First-principles data

According to HSE06 on r2SCAN geometries, a Ga atom (neighbours O at 1.81, 1.81 and 1.85 Å; H at 1.71 Å; nearest metal Ga at 3.09 Å; 1.71 Å from the defect) at interstitial H (charge 0; as H on metal; nearest metals Ga at 1.7 Å, Ga at 2.7 Å, In at 2.9 Å, Ga at 3.0 Å and Ga at 3.1 Å) in amorphous In-Ga-Zn oxide (In:Ga:Zn = 1:2:1) (remark: a learned potential made the glass; this method's Ga and In couplings were 30 to 70% too small in two measured radicals; the isotropic part lacks core polarization; this form is never the stable one in HSE06) has an isotropic ⁶⁹Ga hyperfine coupling of -297 MHz, a principal ⁶⁹Ga hyperfine value (smallest in size) of -209 MHz, a principal ⁶⁹Ga hyperfine value (middle in size) of -338 MHz and a principal ⁶⁹Ga hyperfine value (largest in size) of -343 MHz. At the transition-state theory on r2SCAN+rVV10 level, the reaction [C2H2N3]* + HfCl4 → Cl* + [C2H2N3]HfCl3 at a full inhibitor layer of 1,2,4-triazole (bound by triazole + NH2* → C2H2N3* + NH3; 3.4 per nm²), less one molecule per cell, on amorphous Si3N4 with 4.3 NH2 and 4.3 NH per nm² (1.16 nm² cell, gas at 10 Pa) (remark: not checked against measurements; from a constrained structure, not a true saddle; its edge-sharing tetrahedra may be unusually reactive; one patch of a glass that a learned potential made; the slab has a lower form; with estimated vibrations) shows a log10 of the net rate per site in s⁻¹, ignoring competing reactions (150 °C) of -14.9, a log10 of the net rate per site in s⁻¹, ignoring competing reactions (250 °C) of -9.5 and a log10 of the net rate per site in s⁻¹, ignoring competing reactions (350 °C) of -5.9. According to LAK on r2SCAN geometries, an O atom (bonded to 1 In, 1 Ga and 1 Zn; 3.66 Å from the defect) (the higher in coupling of 2 such) at interstitial H (charge +1; as a hydroxyl; nearest metals Ga at 2.5 Å, Zn at 2.5 Å, Zn at 2.7 Å, Ga at 2.7 Å and Ga at 2.8 Å) in glassy InGaZnO4 (remark: such values missed their lab check; a learned potential made the glass; includes a lasting rearrangement of the glass) has a quadrupole coupling C_Q of ¹⁷O of 4.84 MHz. At the HSE06 (relaxed in HSE06) level, H interstitial in an amorphous In-Zn mixed oxide (In:Zn = 5:1 by moles of metal) (Fermi level at the conduction band edge, relative to ½H2) (remark: a learned potential made the glass; not checked against measurements) shows a standard deviation over sites of the formation energy (charge +1) of 0.26 eV and a standard deviation over sites of the formation energy (charge -1, counting only the hydride at -1) of 0.36 eV. According to HSE06-D3(BJ)//r2SCAN+rVV10, the reaction NH3(g) → NH2* + H* (dissociative adsorption) at the two atoms of one dimer (bare Ge and bare Ge) on clean Ge(001)-2×1 (2.56 nm² cell) (remark: not checked against measurements) has an adsorption energy before reaction (negative if bound) of -1.16 eV and a reaction energy (from the separated reactants to the product) of -0.91 eV. At the PBE0-D3(BJ)//ωB97X-D3(BJ) level, the gas-phase dissociative electron attachment e⁻ + HMe-amd → CH3NHC(CH3)NCH2⁻ + H (parent molecule: N,N'-dimethylacetamidine) (remark: not checked against measurements) shows a thermochemical threshold energy at 0 K of 3.48 eV. According to r2SCAN+rVV10//rev-vdW-DF2, H2* dissociation to 2 H* on CH2CHCH2/Rh(111) at a coverage of 3.0 CH2CHCH2/nm² (cell cross-section 1.01 nm^2) (remark: the same calculation in rev-vdW-DF2 missed its lab check on clean surfaces' barriers; the slab's lower magnetic state isn't used) has a reverse activation barrier from the separately adsorbed products of 0.75 eV, an energy of the transition state relative to the gas-phase reactant of -0.50 eV and an energy of the transition state less that on the clean surface, both relative to the gas of 0.14 eV. At the r2SCAN+rVV10 level, In_n (n = 5) on O-precovered Ru(0001) (¼ ML O in hcp hollows, 2×2 periodicity) (lowest-energy isomer identified, without surface reaction) (remark: this method missed its lab check; the slab's magnetism may be an artefact) shows a binding energy per atom against isolated adatoms (positive if bound) of 0.09 eV, an energy to detach one atom as an isolated adatom of 0.11 eV, a binding energy per atom against free atoms (positive if bound) of 3.23 eV and an energy to split into adsorbed clusters of 3 and 2 atoms of -0.01 eV. According to r2SCAN+rVV10//rev-vdW-DF2, atomic F adsorbed on Si-terminated Mo5Si3(110) (remark: the same calculation in rev-vdW-DF2 missed its lab check on binding energies) has a harmonic free energy of adsorption at 10 Pa (200 °C) of -3.90 eV, a harmonic free energy of adsorption at 10 Pa (300 °C) of -3.70 eV and a harmonic free energy of adsorption at 10 Pa (400 °C) of -3.49 eV. At the LAK with a full core hole on r2SCAN geometries level, an O atom (of a hydroxyl; neighbours Zn at 1.97 Å (which has 4 O), In at 2.20 Å (6 O); H at 0.988 Å; 0.99 Å from the defect) at interstitial H (charge +1; as a hydroxyl; nearest metals Zn at 2.4 Å, In at 2.6 Å, Ga at 2.7 Å, In at 3.1 Å and In at 3.1 Å) in a-InGaZnO (In:Ga:Zn = 3:1:1) (1 eV smearing, energy calibration from the experimental ZnO peak position) (remark: not checked against measurements; a learned potential made the glass) shows a peak cross-section of the O K-edge absorption (1st of 2 peaks) of 0.74 Mb and a peak cross-section of the O K-edge absorption (2nd of 2 peaks) of 1.23 Mb. At the RPBE//rev-vdW-DF2 level, atomic oxygen adsorbed on iridium (111) with oxygen preadsorbed at 5.8 atoms/nm² (cell cross-section 1.03 nm^2) (remark: the same calculation in rev-vdW-DF2 missed its lab check on clean surfaces) shows a formation energy (against H2O(g) and H2(g)) of 1.32 eV and a change in adsorption energy from the clean surface (positive if weaker) of 0.47 eV. According to CCSD(T)//PBE0-D3(BJ), the gas-phase reaction VO(OtBu)3 → VO(OH)(OtBu)2 + Me2C=CH2 (remark: not checked against measurements) has a reaction enthalpy at 298 K of 83.3 kJ/mol. According to optB88-vdW//rev-vdW-DF2, CH2C(C)NC adsorbed on the Co/Si-terminated CoSi(100) surface (remark: the same calculation in rev-vdW-DF2 missed its lab check) has a formation energy (against CH4(g), NH3(g) and H2(g)) of 6.01 eV. According to ωB97X-D3(BJ), gaseous SiHBr3⁻ (doublet, anion of: tribromosilane) has a Hirshfeld charge on the Si atom of 0.08 e, a Hirshfeld charge on the H atom of -0.10 e, a least positive Hirshfeld charge on one Br atom of -0.37 e, a most positive Hirshfeld charge on one Br atom of -0.25 e, a Hirshfeld spin population on the Si atom of 0.50 and a Hirshfeld spin population on the H atom of 0.02. At the RPBE//rev-vdW-DF2 level, the reaction N(CH3)2* + N2H4* → HN(CH3)2* + NH2NH* on Mo(321) (remark: a much lower path may exist) shows an activation barrier from the separately adsorbed reactants of 1.39 eV. At the r2SCAN+rVV10 level, 2,2,6,6-tetramethyl-3,5-heptanedione (enol) adsorbed on amorphous SiO2 with 4.1 OH per nm² (adsorbed without dissociation, 0.34/nm²) (remark: this method missed its lab check; one small patch, and a learned potential made the glass; the surface is metastable, as it has a lower form) shows an adsorption energy (negative if bound) of -1.27 eV. At the DFT (r2SCAN) level, L12 Mg3In (space group Pm-3m) (remark: not checked against measurements) shows a share of the Fermi surface area (closed electron pockets) of 76 %, a share of the Fermi surface area (open sheets) of 20 % and a share of the Fermi surface area (closed hole pockets) of 3 %. According to RPBE-D3//r2SCAN+rVV10, AlMe2Cl adsorbed on hydroxylated β-Ga2O3(010), with 5.8 terminal OH and 5.8 bridging OH per nm² (adsorbed without dissociation, 0.73/nm²) (remark: not checked against measurements) has an adsorption energy (against half a free [AlMe2Cl]2 molecule) of -1.12 eV. According to HSE06 on r2SCAN geometries, 3C-SiC (space group F-43m) doped with 1.8×10²¹ cm⁻³ In occupying 3.7% of the C sites (periodic neutral impurities, r2SCAN lattice of the undoped host, spin-orbit coupling neglected) (remark: not checked against measurements) has a calculated mean energy of the second-lowest majority-spin impurity band in the gap (above the valence band edge) of 2.19 eV, a calculated bottom of the second-lowest majority-spin impurity band in the gap (above the valence band edge) of 1.71 eV, a calculated top of the second-lowest majority-spin impurity band in the gap (above the valence band edge) of 2.50 eV, a filling of the second-lowest majority-spin impurity band in the gap of 89 %, a share on In of the second-lowest majority-spin impurity band in the gap of 29 % and a share on In's neighbors of the second-lowest majority-spin impurity band in the gap of 26 %. At the transition-state theory on ωB97M-V//r2SCAN+rVV10 with a CCSD(T) cluster correction level, the etch step (*Si)SiH2F + HF(g) → *SiH + SiH2F2(g) (HF breaking the last Si-Si back bond) on H-terminated Si(111) with one H per top-layer Si atom (1.15 nm^2 surface supercell) (remark: r2SCAN+rVV10 missed its lab check on barriers) shows a log10 of the rate of crossing the barrier in s⁻¹ (from the gas at 1 Torr, per free site, 25 °C) of -20.9, a log10 of the rate of crossing the barrier in s⁻¹ (from the gas at 1 Torr, per free site, 250 °C) of -10.9, a log10 of the rate of crossing the barrier in s⁻¹ (from the gas at 1 Torr, per free site, 600 °C) of -5.4, a log10 of the rate constant of crossing the barrier in s⁻¹ (from the adsorbed state, 25 °C) of -15.9, a log10 of the rate constant of crossing the barrier in s⁻¹ (from the adsorbed state, 250 °C) of -4.2 and a log10 of the rate constant of crossing the barrier in s⁻¹ (from the adsorbed state, 600 °C) of 2.1. At the r2SCAN-D4//ωB97X-D3(BJ) level, gaseous WH2Cl (name: chlorodihydridotungsten) (remark: not checked against measurements) shows a vertical ionization energy of 8.57 eV, an adiabatic ionization energy of 8.41 eV, a vertical electron affinity of 1.10 eV, an adiabatic electron affinity of 1.50 eV and an anion vertical detachment energy of 2.15 eV. At the optB88-vdW//rev-vdW-DF2 level, CO adsorbed on the Al/Ir-terminated IrAl(110) surface (remark: the same calculation in rev-vdW-DF2 missed its lab check on binding energies) shows a harmonic free energy of adsorption at 10 Pa (200 °C) of -0.94 eV, a harmonic free energy of adsorption at 10 Pa (300 °C) of -0.70 eV and a harmonic free energy of adsorption at 10 Pa (400 °C) of -0.47 eV. According to DFT (r2SCAN), polar orthorhombic (Pca21) ZrO2 with Ca on 3.12% of the cation sites and compensating vacancies on 1.56% of the O sites ((001) film at +2% biaxial strain, one quasi-random Zr31CaO63 cell, uniform polarization reversal with the polar and spacer layers swapping roles) (remark: not checked against measurements) has a switching barrier of 12.3 meV per formula unit, an energy of the reversed state relative to the start, with the dopants left in place of 10.0 meV per formula unit and a spontaneous polarization (half the charge switched along c) of 38.7 μC/cm². According to DFT (r2SCAN), oxygen vacancy near the interface of silicon (110) with SiO2 (3.5 Å from interface 1 on the amorphous SiO2 side, bonded to 2 Si atoms, E_F at the valence-band top of Si, relative to molecular O2) (remark: one site in one model; not checked against measurements) has a formation energy (charge +1) of 7.76 eV and a formation energy (charge 0) of 5.84 eV. According to DLPNO-CCSD(T)/CBS//B3LYP-D4 plus ωB97M-V/SMD solvation with no outer waters, the displacement of 2 H2O from aqueous [Co(H2O)6]³⁺ by one C2O4²⁻ ion to form [Co(C2O4)(H2O)4]⁺ (ligand, in any protonation state: oxalate) (remark: the same calculation in ωB97M-V/SMD missed its lab check; the method's mean absolute error on like measurements is 9.5 log units; a large T1 diagnostic) has a log10 of the binding constant at 25 °C of 36.3. According to ωB97M-V//ωB97X-D3(BJ), the gas-phase ion-pair dissociation e⁻ + PtI2 → PtI⁺ + I⁻ + e⁻ (remark: not checked against measurements; unsure, as CCSD(T) disagrees) has a thermochemical threshold energy at 0 K of 8.03 eV. According to scalar-relativistic r2SCAN, a free pair of neutral cobalt and zirconium atoms (lowest electronic state identified) has a highest occupied orbital energy (0.25 Å apart) of -4.46 eV, a highest occupied orbital energy (0.3 Å apart) of -4.55 eV, a highest occupied orbital energy (0.35 Å apart) of -5.42 eV, a highest occupied orbital energy (0.4 Å apart) of -6.42 eV, a highest occupied orbital energy (0.45 Å apart) of -4.79 eV and a highest occupied orbital energy (0.5 Å apart) of -3.22 eV. At the DFT (r2SCAN) level, Pca2₁ ZrO2 with 6.25% La on cation sites, compensated by vacancies on 1.56% of O sites (film orientation (001), biaxial strain +2%, alloy model: one Zr30La2O63 SQS, domain state: single, tensor axes: 1 = long axis, 3 = P direction from the fluorite reference) (remark: not checked against measurements) shows an elastic constant C11 of 171 GPa, an elastic constant C22 of 319 GPa, an elastic constant C33 of 321 GPa, an elastic constant C23 of 99 GPa, an elastic constant C13 of 51 GPa and an elastic constant C12 of 46 GPa. According to vdW-DF2, N2H4 on TiN(111) with the next N layer replaced by a full layer of O (adsorbed without dissociation, 1.08/nm²) (remark: the slab relaxes otherwise than in r2SCAN+rVV10; an idealized termination) has a shortest bond from adsorbate N to surface Ti of 2.18 Å. According to rev-vdW-DF2, CH3CH2CH2 adsorbed on the (131) surface of C54-phase TiSi2 with mixed Si/Ti termination (lattice parameters a < b < c) has a net Bader charge on the adsorbate of -0.65 e, a work function change on adsorption (one adsorbate per 1.11 nm²) of -0.48 eV and a highest harmonic wavenumber of the adsorbate of 3001 cm-1. According to optB88-vdW//r2SCAN+rVV10, the reaction Hf(OtBu)4 → Hf(OtBu)3* + OtBu* (Hf(OtBu)4 = tetrakis(tert-butoxo)hafnium) at a full inhibitor layer of butanethiol (bound by BuSH → C4H9* + S* + ½ H2; 2.7 per nm²) on clean (110) surface of tungsten (simulation cell cross-section 1.48 nm²) (remark: not checked against measurements; the inhibitors move aside, over an unknown barrier) has a transition-state energy (relative to the separated reactants) of 2.16 eV, an activation barrier (from the adsorbed state) of 3.45 eV, a shift of the transition-state energy by the inhibitor (inhibited less uninhibited surface, each at its best site) of 4.58 eV and a reaction energy (from the separated reactants to the adsorbed products) of 0.84 eV. According to optB88-vdW//rev-vdW-DF2, SiF2* on the Si-terminated RhSi(011) surface (MnP structure type, axes b < a < c) (remark: the same calculation in rev-vdW-DF2 missed its lab check) has an adsorption energy (negative if bound) of -2.43 eV and a formation energy (against HF(g), SiH4(g) and H2(g)) of -3.63 eV.